Relaxed structures from a DFT study of interstitial H near the interface of HfO2 on Ga-terminated GaAs(001)

They can include metastable forms and reference structures, such as a clean host or a free molecule. Learned potentials proposed many of the starting structures, and made any amorphous part.

A periodic cell (As40Ga48H3Hf38O87, charge +1), relaxed in HSE06:
216
Lattice="11.3358 0 0 0 11.3358 0 0.2078 -0.655 27.7449" pbc="T T T"
Ga 5.5 8.311 0.222
Ga 3.376 10.871 0.196
Ga 8.456 0.154 0.398
Ga 11.078 3.048 0.372
Ga 5.862 2.854 0.49
Ga 2.502 5.564 0.465
Ga 0.42 8.187 0.575
Ga 8.708 5.589 0.785
As 4.378 1.302 1.633
As 7.178 9.722 1.59
As 10.012 1.365 1.808
As 4.22 6.888 1.757
As 1.702 9.838 1.77
As 1.349 4.071 1.903
As 7.174 4.21 2.005
As 10.155 7.046 2.011
Ga 0.189 11.244 3.139
Ga 5.814 11.2 3.095
Ga 2.945 2.672 3.157
Ga 8.623 8.503 3.216
Ga 8.604 2.712 3.314
Ga 5.7 5.646 3.278
Ga 2.929 8.35 3.257
Ga 0.119 5.557 3.411
As 1.546 1.298 4.613
As 7.173 1.26 4.621
As 4.324 4.132 4.61
As 7.19 7.047 4.617
As 4.383 9.816 4.577
As 10.076 9.882 4.604
As 9.994 4.134 4.725
As 1.561 6.981 4.735
Ga 2.955 -0.132 6.031
Ga 5.773 2.724 6.022
Ga 5.778 8.435 6.046
Ga 8.637 -0.089 6.052
Ga 0.126 2.707 6.061
Ga 2.969 5.545 6.102
Ga 8.561 5.588 6.072
Ga 0.104 8.426 6.064
As 4.37 1.303 7.427
As 10.008 6.999 7.447
As 7.204 9.832 7.444
As 10.045 1.313 7.486
As 1.535 4.12 7.461
As 7.17 4.144 7.484
As 4.387 6.994 7.478
As 1.531 9.818 7.49
Ga 2.986 2.726 8.85
Ga 0.096 5.55 8.824
Ga 0.106 -0.107 8.924
Ga 5.789 -0.092 8.859
Ga 8.623 2.728 8.902
Ga 5.777 5.581 8.922
Ga 2.95 8.387 8.91
Ga 8.588 8.406 8.858
As 1.595 1.327 10.265
As 7.197 1.291 10.301
As 4.356 4.138 10.306
As 10.042 4.177 10.293
As 1.52 6.902 10.257
As 7.193 7.029 10.315
As 4.396 9.832 10.292
As 9.957 9.812 10.29
Ga 0.222 2.785 11.638
Ga 11.374 8.311 11.58
Ga 3.001 -0.069 11.707
Ga 5.793 2.721 11.698
Ga 8.62 5.613 11.697
Ga 8.506 -0.177 11.791
Ga 2.912 5.511 11.751
Ga 5.796 8.458 11.766
As 10.117 1.333 12.905
As 1.532 9.701 12.861
As 7.199 4.208 13.1
As 4.361 6.989 13.071
As 4.412 1.353 13.182
As 9.985 7.001 13.153
As 1.537 4.091 13.254
As 7.088 9.798 13.363
Ga 11.21 10.884 14.086
Ga 8.624 2.632 14.242
Ga 2.778 8.27 14.387
Ga 5.588 5.437 14.47
Ga 0.279 5.807 14.48
Ga 3.269 2.949 14.648
Ga 6.022 0.307 14.727
Ga 8.744 8.49 14.683
O 7.574 1.303 14.917
O 9.859 9.941 14.952
O 1.619 6.976 15.052
O 4.285 4.364 15.303
H 3.296 9.283 15.472
O 0.616 -0.146 15.756
O 9.085 2.965 16.03
O 3.14 1.973 16.167
O 5.98 5.997 16.184
O 11.144 5.408 16.255
O 8.252 7.749 16.339
O 5.871 0.761 16.544
O 10.898 8.087 16.501
O 5.521 9.009 16.71
Hf 7.868 1.456 17.005
Hf 10.513 10.17 16.955
Hf 1.712 0.885 17.07
Hf 1.373 6.952 17.119
O 3.444 7.191 17.053
O 8.807 -0.194 17.198
O 0.793 2.729 17.181
Hf 4.235 5.215 17.248
O 3.397 -0.247 17.324
Hf 10.434 3.803 17.285
Hf 6.467 7.515 17.419
O 2.212 5.115 17.651
Hf 3.779 9.17 17.679
O 1.686 8.931 17.767
Hf 9.736 7.325 17.911
Hf 4.604 1.416 18.017
O 11.415 0.241 18.211
O 4.083 3.47 18.287
O 9.261 5.3 18.281
O 6.615 2.067 18.578
O 9.22 2.324 18.552
O 5.321 6.127 18.681
O 10.316 9.146 18.748
Hf 1.977 3.54 18.885
O 0.198 6.908 18.87
O 7.907 7.816 18.879
O 2.48 1.539 18.999
O 11.267 3.878 19.201
O 4.923 8.551 19.288
O 4.957 0.204 19.515
Hf 0.903 8.971 19.663
Hf 10.588 1.129 19.835
O 2.514 7.32 20.047
O 2.697 10.095 20.089
Hf 9.61 4.708 20.172
Hf 7.653 2.125 20.296
O 8.822 0.454 20.411
Hf 4.484 6.795 20.503
O 2.254 4.568 20.625
O 0.206 10.741 20.681
O 7.694 4.127 20.813
Hf 7.919 8.078 20.82
Hf 4.826 10.029 20.77
O 0.777 1.881 21.06
O 9.71 2.756 21.079
O 9.24 6.539 21.079
Hf 2.289 0.445 21.154
O 4.979 4.811 21.259
O 6.428 6.834 21.294
O 6.748 9.703 21.25
Hf 1.419 6.382 21.48
O 0.446 8.182 21.512
O 11.115 5.091 21.551
O 9.237 9.397 21.615
O 6.778 1.186 21.832
O 3.491 2.186 21.78
O 4.371 8.343 21.944
Hf 8.049 -0.377 22.244
O 4.099 -0.11 22.221
Hf 3.402 4.086 22.273
Hf 6.647 5.023 22.349
Hf 11.248 3.141 22.442
O 3.182 6.231 22.439
Hf 11.051 9.86 22.611
O 1.571 10.782 22.785
Hf 10.007 6.32 23.072
O 9.866 0.179 23.174
O 1.624 3.88 23.248
O 7.949 6.287 23.308
Hf 4.635 1.421 23.425
O 6.306 3.114 23.478
O 0.65 6.423 23.527
O 9.889 4.252 23.562
O 10.085 8.323 23.721
Hf 4.108 7.653 23.823
O 0.277 1.999 24.043
O 5.524 5.634 24.018
O 7.602 10.281 24.054
O 3.88 3.402 24.24
O 2.94 1.107 24.545
O 5.998 7.988 24.529
O 2.253 8.303 24.522
O 4.316 9.771 24.456
Hf 2.373 10.375 24.711
O 11.45 10.223 24.799
O 5.908 0.77 24.907
Hf 10.507 0.707 25.127
Hf 1.884 2.919 25.098
Hf 7.081 2.469 25.17
O 3.314 6.149 25.224
Hf 7.362 6.547 25.249
O 9.069 2.156 25.331
O 9.595 6.312 25.282
Hf 6.153 9.817 25.266
Hf 1.365 6.58 25.411
O 7.736 4.442 25.466
Hf 9.834 4.279 25.573
O 0.574 4.582 25.61
Hf 9.878 8.774 25.617
Hf 4.703 4.734 25.68
O 7.941 8.369 26.092
O 0.488 1.784 26.457
O 9.535 10.649 26.504
O 5.761 3.084 26.619
O 11.4 7.912 26.56
O 2.454 10.603 26.631
O 3.079 3.893 26.671
O 5.841 6.25 26.678
O 5.108 9.281 27.184
O 7.567 1.1 27.494
H 8.316 1.717 27.484
H 8.255 5.881 27.467
O 1.774 6.324 27.515
O 9.966 3.661 27.578

A periodic cell (As40Ga48H3Hf38O87, net moment 1 μB), relaxed in HSE06:
216
Lattice="11.3358 0 0 0 11.3358 0 0.2078 -0.655 27.7449" pbc="T T T"
Ga 5.512 8.293 0.24
Ga 3.391 10.856 0.207
Ga 5.862 2.827 0.44
Ga 11.083 3.032 0.368
Ga 2.479 5.557 0.453
Ga 0.369 8.218 0.559
Ga 9.142 10.762 0.578
Ga 8.728 5.574 0.786
As 4.386 1.295 1.641
As 7.176 9.645 1.647
As 10.009 1.35 1.8
As 4.21 6.861 1.753
As 1.7 9.828 1.77
As 1.359 4.044 1.904
As 7.181 4.169 1.967
As 10.155 7.033 2.028
Ga 5.82 11.175 3.08
Ga 0.199 11.26 3.14
Ga 2.95 2.643 3.16
Ga 2.927 8.331 3.248
Ga 8.584 2.68 3.301
Ga 5.702 5.601 3.252
Ga 8.584 8.431 3.255
Ga 0.119 5.529 3.402
As 7.168 1.231 4.625
As 1.558 1.28 4.636
As 4.325 4.11 4.612
As 4.381 9.795 4.578
As 10.07 9.859 4.588
As 9.99 4.101 4.718
As 1.558 6.961 4.732
As 7.173 6.978 4.651
Ga 8.643 -0.114 6.046
Ga 5.773 2.701 6.02
Ga 5.77 8.409 6.045
Ga 2.959 11.176 6.039
Ga 0.124 2.688 6.062
Ga 2.97 5.531 6.097
Ga 8.562 5.542 6.084
Ga 0.097 8.414 6.051
As 4.368 1.286 7.43
As 10.004 6.983 7.441
As 7.198 9.815 7.442
As 10.039 1.298 7.49
As 1.531 4.11 7.461
As 7.166 4.114 7.499
As 4.378 6.981 7.487
As 1.52 9.802 7.495
Ga 2.983 2.715 8.846
Ga 0.092 5.543 8.822
Ga 0.1 -0.116 8.926
Ga 5.786 -0.103 8.858
Ga 8.622 2.71 8.914
Ga 5.776 5.571 8.923
Ga 2.938 8.377 8.914
Ga 8.585 8.391 8.853
As 1.588 1.325 10.268
As 7.185 1.286 10.309
As 4.346 4.134 10.303
As 10.04 4.175 10.3
As 1.506 6.897 10.263
As 7.196 7.016 10.319
As 4.383 9.83 10.292
As 9.946 9.805 10.29
Ga 0.225 2.791 11.646
Ga 11.36 8.308 11.585
Ga 2.986 -0.072 11.712
Ga 5.788 2.734 11.7
Ga 2.903 5.506 11.748
Ga 8.625 5.61 11.716
Ga 8.495 -0.183 11.79
Ga 5.786 8.449 11.752
As 10.105 1.34 12.895
As 1.516 9.694 12.867
As 7.191 4.216 13.122
As 4.35 6.987 13.051
As 4.394 1.376 13.175
As 9.976 7.014 13.179
As 1.527 4.112 13.27
As 7.069 9.792 13.352
Ga 11.174 10.875 14.07
Ga 8.619 2.63 14.252
Ga 2.801 8.289 14.392
Ga 5.595 5.489 14.489
Ga 0.285 5.842 14.516
Ga 6.022 0.328 14.681
Ga 3.281 2.995 14.652
Ga 8.706 8.498 14.71
O 7.608 1.263 14.909
O 9.819 9.955 14.954
O 1.659 6.978 15.085
O 4.306 4.397 15.313
H 3.377 9.277 15.44
O 0.562 -0.117 15.735
O 9.051 2.976 16.046
O 3.127 2.037 16.175
O 5.953 6.094 16.196
O 11.098 5.444 16.269
O 8.229 7.802 16.383
O 5.832 0.847 16.474
O 10.916 8.126 16.502
O 5.504 9.118 16.832
Hf 1.657 0.931 17.024
Hf 7.833 1.461 17.015
Hf 10.482 10.194 16.954
O 0.779 2.782 17.135
Hf 1.428 7.026 17.148
O 3.322 -0.206 17.169
O 8.764 -0.184 17.209
O 3.492 7.272 17.178
Hf 10.41 3.832 17.284
Hf 4.238 5.26 17.264
Hf 6.404 7.578 17.509
O 2.211 5.151 17.635
O 1.707 8.993 17.79
Hf 4.553 1.389 17.947
Hf 9.737 7.337 17.896
Hf 3.804 9.335 17.873
O 11.373 0.299 18.185
O 4.075 3.479 18.269
O 9.27 5.318 18.304
O 6.548 1.973 18.627
O 9.161 2.346 18.568
O 5.351 6.066 18.718
O 10.309 9.167 18.741
Hf 1.99 3.558 18.852
O 0.214 6.947 18.866
O 7.921 7.811 18.911
O 2.482 1.535 18.957
O 4.915 -0.163 19.174
O 11.26 3.849 19.193
O 5.028 8.456 19.356
Hf 0.889 8.97 19.666
Hf 10.59 1.151 19.845
O 2.718 10.075 20.047
O 2.534 7.33 20.061
Hf 9.619 4.706 20.19
Hf 7.653 2.129 20.294
O 8.831 0.465 20.429
Hf 4.509 6.759 20.532
O 2.273 4.593 20.584
O 0.224 10.753 20.664
O 7.707 4.123 20.827
Hf 4.871 9.991 20.793
Hf 7.923 8.054 20.854
Hf 2.288 0.43 21.146
O 0.789 1.881 21.057
O 9.723 2.757 21.087
O 9.261 6.537 21.096
O 5.016 4.77 21.292
O 6.437 6.811 21.341
O 6.771 9.696 21.298
O 11.142 5.089 21.543
Hf 1.44 6.394 21.491
O 0.454 8.187 21.515
O 9.246 9.404 21.622
O 3.481 2.185 21.72
O 6.736 1.16 21.794
O 4.377 8.349 21.951
O 4.14 -0.072 22.138
Hf 3.393 4.072 22.237
Hf 8.072 -0.371 22.263
Hf 6.666 4.978 22.407
O 3.214 6.222 22.437
Hf 11.256 3.132 22.454
Hf 11.069 9.862 22.62
O 1.615 10.755 22.758
Hf 10.028 6.315 23.086
O 9.893 0.186 23.163
O 1.63 3.884 23.229
O 7.97 6.274 23.323
Hf 4.701 1.462 23.385
O 6.329 3.082 23.511
O 0.676 6.433 23.523
O 9.905 4.253 23.553
O 10.102 8.323 23.715
Hf 4.144 7.665 23.845
O 0.314 1.981 24.035
O 5.558 5.654 24.043
O 7.651 10.29 24.081
O 3.893 3.422 24.202
O 4.354 9.787 24.447
O 2.976 1.116 24.503
O 2.289 8.314 24.514
O 6.03 8.015 24.558
Hf 2.414 10.388 24.707
O 5.899 0.751 24.84
O 11.49 10.231 24.768
Hf 10.528 0.706 25.145
Hf 1.912 2.913 25.079
O 3.344 6.18 25.245
O 9.117 2.174 25.295
Hf 7.11 2.433 25.276
O 9.615 6.301 25.281
Hf 7.384 6.551 25.268
Hf 6.188 9.859 25.299
Hf 1.389 6.574 25.412
O 7.753 4.423 25.488
Hf 9.852 4.265 25.576
O 0.594 4.578 25.58
Hf 9.904 8.787 25.612
Hf 4.715 4.738 25.677
O 7.977 8.367 26.1
O 0.511 1.776 26.453
O 11.454 7.914 26.504
O 9.575 10.667 26.489
O 5.692 3.13 26.615
O 3.06 3.903 26.647
O 2.493 10.615 26.625
O 5.864 6.246 26.69
O 7.272 1.139 27.123
O 5.116 9.261 27.198
H 8.158 1.027 27.477
H 8.273 5.878 27.478
O 1.739 6.318 27.529
O 10.03 3.694 27.579

A periodic cell (As40Ga48H3Hf38O87, net moment 1 μB), relaxed in HSE06:
216
Lattice="11.3358 0 0 0 11.3358 0 0.2078 -0.655 27.7449" pbc="T T T"
Ga 8.087 0.169 0.061
Ga 3.354 10.841 0.194
Ga 5.46 8.268 0.282
Ga 11.008 2.967 0.382
Ga 5.85 2.945 0.476
Ga 2.453 5.519 0.467
Ga 0.413 8.177 0.59
Ga 8.69 5.586 0.776
As 4.409 1.293 1.593
As 7.16 9.63 1.607
As 9.816 1.241 1.669
As 4.154 6.838 1.778
As 1.668 9.844 1.783
As 1.303 4.006 1.891
As 7.147 4.245 2.04
As 10.145 7.02 2.019
Ga 2.932 2.621 3.124
Ga 5.812 11.138 3.061
Ga 0.068 11.248 3.07
Ga 8.567 8.435 3.235
Ga 8.582 2.656 3.256
Ga 5.646 5.638 3.311
Ga 2.885 8.333 3.258
Ga 0.096 5.51 3.402
As 7.142 1.231 4.601
As 1.488 1.259 4.566
As 4.282 4.09 4.613
As 4.353 9.795 4.572
As 10.033 9.846 4.591
As 9.955 4.086 4.703
As 1.525 6.949 4.735
As 7.153 7 4.665
Ga 8.607 -0.111 6.034
Ga 0.102 2.678 6.036
Ga 5.744 2.685 6.009
Ga 2.903 11.175 6.001
Ga 2.939 5.519 6.098
Ga 8.53 5.528 6.077
Ga 0.066 8.402 6.052
Ga 5.746 8.421 6.053
As 4.327 1.272 7.411
As 9.975 6.968 7.439
As 7.176 9.82 7.446
As 10.021 1.289 7.476
As 1.501 4.095 7.455
As 7.138 4.098 7.494
As 4.358 6.97 7.481
As 1.498 9.791 7.486
Ga 2.961 2.706 8.839
Ga 0.07 5.531 8.819
Ga 8.563 8.385 8.849
Ga 0.081 -0.126 8.917
Ga 5.756 -0.106 8.852
Ga 8.603 2.698 8.903
Ga 5.755 5.56 8.919
Ga 2.923 8.369 8.908
As 1.574 1.31 10.264
As 7.17 1.272 10.304
As 4.331 4.118 10.303
As 10.02 4.16 10.295
As 1.493 6.884 10.257
As 7.174 7.011 10.316
As 4.372 9.817 10.293
As 9.932 9.793 10.287
Ga 0.209 2.775 11.638
Ga 11.352 8.298 11.579
Ga 2.984 -0.079 11.709
Ga 5.776 2.713 11.701
Ga 2.894 5.498 11.747
Ga 8.606 5.602 11.702
Ga 8.484 -0.193 11.79
Ga 5.78 8.447 11.764
As 10.098 1.325 12.9
As 1.512 9.689 12.858
As 7.18 4.204 13.11
As 4.342 6.981 13.063
As 4.397 1.349 13.19
As 9.969 6.995 13.164
As 1.523 4.086 13.26
As 7.07 9.789 13.369
Ga 11.198 10.882 14.084
Ga 8.615 2.63 14.245
Ga 2.777 8.277 14.389
Ga 5.58 5.456 14.482
Ga 0.276 5.811 14.491
Ga 6.015 0.309 14.735
Ga 3.27 2.963 14.653
Ga 8.731 8.491 14.697
O 7.577 1.291 14.921
O 9.849 9.942 14.956
O 1.628 6.97 15.059
O 4.286 4.376 15.315
H 3.316 9.276 15.466
O 0.614 -0.14 15.747
O 9.081 2.971 16.029
O 3.145 1.982 16.166
O 5.964 6.038 16.192
O 11.137 5.413 16.262
O 8.24 7.768 16.358
O 5.872 0.777 16.548
O 10.898 8.092 16.497
O 5.5 9.045 16.773
Hf 7.874 1.458 17.014
Hf 10.519 10.172 16.957
Hf 1.716 0.89 17.061
Hf 1.381 6.965 17.125
O 3.448 7.218 17.102
O 8.811 -0.193 17.201
O 0.796 2.733 17.175
O 3.399 -0.24 17.314
Hf 10.437 3.802 17.292
Hf 4.239 5.235 17.265
Hf 6.448 7.542 17.46
O 2.215 5.12 17.644
O 1.678 8.951 17.764
Hf 3.769 9.196 17.774
Hf 9.736 7.327 17.91
Hf 4.608 1.419 18.024
O 11.421 0.249 18.203
O 4.095 3.479 18.287
O 9.27 5.304 18.293
O 9.236 2.326 18.545
O 6.626 2.061 18.595
O 5.332 6.122 18.703
O 10.32 9.149 18.747
Hf 1.988 3.549 18.886
O 0.207 6.92 18.865
O 7.92 7.814 18.894
O 2.498 1.545 18.986
O 11.285 3.891 19.198
O 4.978 8.538 19.328
O 4.955 0.18 19.502
Hf 0.908 8.971 19.667
Hf 10.611 1.129 19.839
O 2.544 7.332 20.055
O 2.734 10.087 20.055
Hf 9.633 4.721 20.186
Hf 7.679 2.135 20.307
O 8.843 0.462 20.41
Hf 4.517 6.795 20.546
O 2.292 4.582 20.615
O 0.234 10.743 20.669
O 7.726 4.132 20.838
Hf 7.943 8.079 20.837
Hf 4.867 10.03 20.803
O 0.816 1.887 21.041
Hf 2.336 0.453 21.142
O 9.746 2.761 21.069
O 9.26 6.544 21.096
O 6.786 9.717 21.246
O 5.027 4.809 21.279
O 6.457 6.84 21.329
O 11.155 5.109 21.54
Hf 1.46 6.391 21.501
O 0.47 8.183 21.511
O 9.265 9.4 21.622
O 6.801 1.194 21.836
O 3.521 2.188 21.773
O 4.406 8.36 21.976
O 4.144 -0.094 22.23
Hf 8.082 -0.37 22.257
Hf 3.437 4.087 22.268
Hf 11.291 3.152 22.431
Hf 6.681 5.015 22.4
O 3.233 6.24 22.441
Hf 11.092 9.868 22.612
O 1.623 10.785 22.758
O 9.904 0.18 23.146
Hf 10.038 6.33 23.087
O 1.654 3.914 23.233
O 7.979 6.293 23.345
Hf 4.695 1.445 23.444
O 6.328 3.12 23.507
O 9.928 4.264 23.535
O 0.688 6.439 23.529
O 10.125 8.335 23.722
Hf 4.161 7.68 23.869
O 0.351 1.995 24.004
O 5.545 5.658 24.036
O 7.596 10.282 24.047
O 3.899 3.422 24.23
O 2.988 1.124 24.549
O 2.288 8.324 24.522
O 4.366 9.793 24.499
O 6.036 8 24.615
Hf 2.421 10.398 24.709
O 11.51 10.242 24.762
O 5.942 0.794 24.938
Hf 10.546 0.728 25.103
Hf 1.918 2.932 25.088
O 9.13 2.192 25.195
Hf 7.13 2.486 25.238
O 3.331 6.186 25.249
O 9.658 6.292 25.28
Hf 7.409 6.558 25.301
Hf 6.211 9.852 25.345
Hf 1.384 6.603 25.419
O 7.782 4.446 25.495
Hf 9.886 4.26 25.553
O 0.606 4.588 25.597
Hf 9.939 8.817 25.614
Hf 4.712 4.76 25.689
O 8.032 8.367 26.104
O 0.479 1.811 26.44
O 9.578 10.701 26.407
O 5.707 3.153 26.609
O 11.442 7.942 26.567
O 2.442 10.623 26.629
O 3.069 3.897 26.659
O 5.867 6.235 26.709
O 5.015 9.185 27.21
O 7.641 1.515 27.327
H 8.259 5.914 27.476
O 1.75 6.3 27.526
H 8.399 2.075 27.573
O 9.912 3.62 27.568

A periodic cell (As40Ga48H3Hf38O87, charge -1), relaxed in HSE06:
216
Lattice="11.3358 0 0 0 11.3358 0 0.2078 -0.655 27.7449" pbc="T T T"
Ga 3.307 10.817 0.213
Ga 8.207 11.235 0.173
Ga 6.03 2.802 0.317
Ga 5.365 8.22 0.283
Ga 10.991 2.979 0.386
Ga 2.457 5.474 0.464
Ga 0.429 8.148 0.609
Ga 8.695 5.576 0.789
As 4.462 1.285 1.542
As 7.14 9.532 1.644
As 9.77 1.266 1.661
As 4.13 6.792 1.815
As 1.629 9.846 1.807
As 1.316 3.965 1.902
As 7.123 4.209 1.982
As 10.148 7.01 2.039
Ga 5.813 11.13 3.027
Ga 2.981 2.58 3.089
Ga 11.357 11.252 3.065
Ga 8.539 2.677 3.249
Ga 5.655 5.586 3.294
Ga 2.873 8.328 3.26
Ga 8.563 8.398 3.262
Ga 0.108 5.489 3.397
As 1.485 1.255 4.543
As 7.13 1.222 4.6
As 4.278 4.071 4.618
As 4.352 9.792 4.561
As 10.011 9.844 4.604
As 9.951 4.077 4.698
As 1.517 6.944 4.742
As 7.139 6.967 4.67
Ga 8.593 -0.106 6.039
Ga 0.107 2.674 6.021
Ga 5.738 2.675 6.01
Ga 5.739 8.415 6.041
Ga 2.891 11.169 5.982
Ga 2.94 5.513 6.094
Ga 8.53 5.518 6.077
Ga 0.058 8.402 6.051
As 4.311 1.267 7.407
As 9.966 6.97 7.441
As 7.161 9.82 7.447
As 10.018 1.297 7.476
As 1.493 4.097 7.454
As 7.133 4.095 7.496
As 4.351 6.974 7.482
As 1.489 9.796 7.484
Ga 2.954 2.709 8.834
Ga 11.399 5.538 8.817
Ga 8.554 8.39 8.847
Ga 0.075 -0.116 8.915
Ga 5.74 -0.1 8.85
Ga 8.602 2.706 8.906
Ga 5.754 5.567 8.916
Ga 2.914 8.376 8.905
As 1.564 1.325 10.269
As 7.155 1.287 10.301
As 4.32 4.13 10.297
As 10.015 4.174 10.303
As 1.48 6.896 10.258
As 7.172 7.016 10.321
As 4.355 9.83 10.296
As 9.92 9.806 10.284
Ga 0.208 2.798 11.648
Ga 11.339 8.315 11.58
Ga 2.967 -0.064 11.717
Ga 5.769 2.741 11.7
Ga 2.883 5.509 11.742
Ga 8.607 5.616 11.721
Ga 8.471 -0.177 11.784
Ga 5.769 8.457 11.753
As 10.084 1.347 12.893
As 1.494 9.701 12.867
As 4.334 6.991 13.046
As 7.171 4.226 13.129
As 4.379 1.389 13.185
As 9.962 7.026 13.184
As 1.509 4.125 13.277
As 7.051 9.805 13.358
Ga 11.163 10.892 14.076
Ga 8.609 2.644 14.259
Ga 2.796 8.303 14.387
Ga 5.585 5.513 14.502
Ga 0.276 5.864 14.53
Ga 6.015 0.35 14.698
Ga 3.275 3.025 14.66
Ga 8.698 8.52 14.715
O 7.608 1.272 14.92
O 9.808 9.977 14.963
O 1.66 6.991 15.09
O 4.3 4.425 15.328
H 3.393 9.293 15.417
O 0.562 -0.091 15.734
O 9.046 3.001 16.047
O 3.128 2.062 16.177
O 5.949 6.127 16.205
O 11.083 5.473 16.28
O 8.23 7.821 16.387
O 5.832 0.88 16.488
O 10.927 8.155 16.5
O 5.504 9.151 16.863
Hf 1.661 0.957 17.027
Hf 7.837 1.486 17.031
Hf 10.484 10.219 16.964
O 0.78 2.808 17.136
O 3.329 -0.18 17.176
O 8.765 -0.163 17.219
Hf 1.438 7.057 17.156
O 3.497 7.307 17.194
Hf 10.408 3.849 17.3
Hf 4.244 5.295 17.287
Hf 6.404 7.608 17.532
O 2.215 5.178 17.64
O 1.712 9.026 17.794
Hf 9.747 7.354 17.889
Hf 3.804 9.373 17.915
Hf 4.558 1.417 17.966
O 11.375 0.327 18.184
O 4.084 3.508 18.278
O 9.278 5.344 18.32
O 6.561 2.003 18.645
O 9.177 2.372 18.561
O 5.356 6.104 18.735
O 10.315 9.187 18.744
Hf 1.996 3.59 18.867
O 0.226 6.976 18.864
O 7.941 7.835 18.911
O 2.489 1.564 18.953
O 4.918 -0.134 19.188
O 11.274 3.884 19.198
O 5.044 8.491 19.383
Hf 0.901 8.996 19.676
Hf 10.599 1.177 19.854
O 2.735 10.101 20.041
O 2.558 7.376 20.078
Hf 9.64 4.747 20.213
Hf 7.666 2.173 20.319
O 8.838 0.505 20.436
O 2.298 4.638 20.581
Hf 4.531 6.807 20.584
O 0.243 10.784 20.659
O 7.732 4.17 20.841
Hf 4.902 10.018 20.818
Hf 7.966 8.104 20.855
O 0.81 1.913 21.049
Hf 2.308 0.461 21.144
O 9.743 2.789 21.084
O 9.274 6.567 21.127
O 5.056 4.832 21.303
O 6.809 9.749 21.271
O 6.477 6.878 21.354
Hf 1.47 6.43 21.516
O 0.475 8.218 21.52
O 11.171 5.122 21.556
O 9.275 9.449 21.635
O 3.515 2.235 21.688
O 6.749 1.203 21.814
O 4.434 8.394 22.01
O 4.154 -0.027 22.129
Hf 3.431 4.122 22.235
Hf 8.092 -0.336 22.294
Hf 6.709 5.062 22.437
O 3.246 6.267 22.444
Hf 11.282 3.154 22.463
Hf 11.095 9.898 22.631
O 1.646 10.787 22.753
Hf 10.061 6.335 23.122
O 9.917 0.222 23.161
O 1.662 3.901 23.217
Hf 4.72 1.51 23.36
O 8.005 6.344 23.391
O 6.391 3.193 23.48
O 9.921 4.258 23.549
O 0.722 6.46 23.534
O 10.157 8.346 23.715
Hf 4.218 7.747 23.941
O 0.341 1.998 24.036
O 5.566 5.728 24.047
O 7.665 10.28 24.074
O 3.93 3.453 24.177
O 3.013 1.155 24.487
O 4.364 9.869 24.479
O 2.318 8.352 24.562
Hf 2.437 10.432 24.73
O 5.977 0.866 24.775
O 6.053 8.064 24.772
O 0.19 10.264 24.75
Hf 1.942 2.932 25.074
Hf 10.547 0.724 25.165
Hf 7.143 2.535 25.234
O 9.129 2.173 25.289
O 3.364 6.216 25.269
O 9.745 6.286 25.285
Hf 1.418 6.604 25.429
Hf 7.428 6.605 25.355
Hf 6.229 10.039 25.386
O 7.818 4.472 25.5
Hf 9.92 4.269 25.584
O 0.647 4.585 25.57
Hf 10.008 8.796 25.626
Hf 4.733 4.775 25.674
O 8.18 8.296 26.198
O 0.488 1.814 26.457
O 5.686 3.147 26.55
O 9.683 10.64 26.501
O 2.439 -0.62 26.641
O 3.083 3.895 26.635
O 11.517 7.946 26.582
O 5.888 6.184 26.742
O 6.871 -0.441 27.05
O 4.758 8.994 27.223
H 7.602 1.776 27.275
H 8.292 5.916 27.485
O 1.752 6.261 27.546
O 10.033 3.725 27.592
